Computed values

r²SCAN+rVV10 gives tetrakis(dimethylamido)hafnium adsorbed on a full inhibitor layer of (dimethylamino)dimethyl(octyl)silane (bound by SiMe2(nOct)(NMe2) → SiC12H28N* + ½ H2; 1.3 per nm²), less one molecule per cell, on bare Cu(111) surface (1.48 nm² supercell) a shortest adsorbate–surface Hf–Cu distance (Hf of the adsorbate, Cu of the surface) of 3.19 Å, a shortest adsorbate–surface N–Cu distance (N of the adsorbate, Cu of the surface) of 2.08 Å, a Δz of the precursor's Hf from the undisturbed layer's top heavy atom, positive above it of -1.6 Å and a net charge of the adsorbed molecule by Bader charge analysis of 0.04 e.